DFT results

Li3V(PO4)2 in P-1 by r2SCAN+U shifted to the HSE06 gap => static refractive index n(0) 1.71, high-frequency dielectric constant 2.94, n(589 nm) 1.73, Δn (long-wavelength limit) 0.073, Δn at 589 nm 0.083, Abbe number Vd 48
LaAgSnTe₃ in P2₁/m, No. 11 by r2SCAN+rVV10 shifted to the HSE06 gap => static refractive index n(0) 3.55, high-frequency dielectric constant 12.6, n(589 nm) 4.66, Δn (long-wavelength limit) 0.218, Δn at 589 nm 0.688, direct optical absorption onset E_onset at 1 μm⁻¹ 1.54 eV
BiNiCrO₅ in P1̄, No. 2 by r2SCAN+U shifted to the HSE06 gap => static refractive index n(0) 2.28, high-frequency dielectric constant 5.19, n(589 nm) 2.59, Δn (long-wavelength limit) 0.113, Δn at 589 nm 0.387, direct optical absorption onset E_onset at 1 μm⁻¹ 2.10 eV
NdPS in Pnma, No. 62 by r2SCAN shifted to the HSE06 gap => static refractive index n(0) 3.09, high-frequency dielectric constant 9.58, n(589 nm) 3.40, Δn (long-wavelength limit) 0.158, Δn at 589 nm 0.501, direct optical absorption onset E_onset at 1 μm⁻¹ 1.45 eV
ordered Rb₂Ge₀.₅Si₀.₅O₃ in Cm, No. 8 by r2SCAN shifted to the HSE06 gap => static refractive index n(0) 1.61, high-frequency dielectric constant 2.58, n(589 nm) 1.62, Δn (long-wavelength limit) 0.045, Δn at 589 nm 0.048, Abbe number Vd 55
ZnP₂S₆ in C2/c, No. 15 by r2SCAN shifted to the HSE06 gap => static refractive index n(0) 2.41, high-frequency dielectric constant 5.81, n(589 nm) 2.55, Δn (long-wavelength limit) 0.127, Δn at 589 nm 0.139, Abbe number Vd 14
CaMgTaN₃ in P2₁/m, No. 11 by r2SCAN shifted to the HSE06 gap => static refractive index n(0) 2.66, high-frequency dielectric constant 7.10, n(589 nm) 2.93, Δn (long-wavelength limit) 0.254, Δn at 589 nm 0.430, direct optical absorption onset E_onset at 1 μm⁻¹ 2.40 eV
Li2TlScCl6 in R-3 by r2SCAN+rVV10 shifted to the HSE06 gap => static refractive index n(0) 1.76, high-frequency dielectric constant 3.11, n(589 nm) 1.80, Δn (long-wavelength limit) 0.036, Δn at 589 nm 0.041, Abbe number Vd 30
CaBi2ZrO6 in R3 by r2SCAN shifted to the HSE06 gap => static refractive index n(0) 2.22, high-frequency dielectric constant 4.93, n(589 nm) 2.30, Δn (long-wavelength limit) 0.049, Δn at 589 nm 0.060, Abbe number Vd 21
Na₂BaPuCl₈ in P2/m, No. 10 by r2SCAN+rVV10 shifted to the HSE06 gap => static refractive index n(0) 1.86, high-frequency dielectric constant 3.47, n(589 nm) 2.03, Δn (long-wavelength limit) 0.028, Δn at 589 nm 0.083, direct optical absorption onset E_onset at 1 μm⁻¹ 2.11 eV
RbCr₅Se₈ in C2/m, No. 12 by r2SCAN shifted to the HSE06 gap => static refractive index n(0) 3.28, high-frequency dielectric constant 10.8, n(589 nm) 3.32, Δn (long-wavelength limit) 0.192, Δn at 589 nm 0.622, direct optical absorption onset E_onset at 1 μm⁻¹ 1.24 eV
Sr3Cu2O4Cl2 in I4/mmm by r2SCAN shifted to the HSE06 gap => static refractive index n(0) 2.12, high-frequency dielectric constant 4.48, n(589 nm) 2.27, Δn (long-wavelength limit) 0.405, Δn at 589 nm 0.581, direct optical absorption onset E_onset at 1 μm⁻¹ 3.39 eV
(NH₄)₂ReBr₆ in Fm3̄m, No. 225 by r2SCAN+rVV10 shifted to the HSE06 gap => static refractive index n(0) 2.02, high-frequency dielectric constant 4.07, n(589 nm) 2.12, direct optical absorption onset E_onset at 1 μm⁻¹ 3.00 eV, calculated absorption threshold measured from the band-gap energy 0.49 eV, direct optical absorption onset E_onset at 10 μm⁻¹ 3.05 eV
Cs₂NpCl₄F₂ in C2/m, No. 12 by r2SCAN+rVV10 shifted to the HSE06 gap => static refractive index n(0) 1.62, high-frequency dielectric constant 2.63, n(589 nm) 1.64, Δn (long-wavelength limit) 0.052, Δn at 589 nm 0.058, Abbe number Vd 51
CsRb₃Au₆S₅ in P31m, No. 157 by r2SCAN+rVV10 shifted to the HSE06 gap => static refractive index n(0) 2.23, high-frequency dielectric constant 4.97, n(589 nm) 2.35, Δn (long-wavelength limit) 0.137, Δn at 589 nm 0.171, Abbe number Vd 13
K2BeCl4 in P21/m by r2SCAN+rVV10 shifted to the HSE06 gap => static refractive index n(0) 1.62, high-frequency dielectric constant 2.62, n(589 nm) 1.64, Δn (long-wavelength limit) 0.006, Δn at 589 nm 0.006, Abbe number Vd 55